Simulation summary

* tetragonal FeTa₄P (space group P4/mcc, no. 124), Pt incorporated on the Fe sublattice, substituted fraction x = 1/4: LDA (remark: doubtful: it includes the strain energy of another functional's geometry) energy of substitution -0.33 eV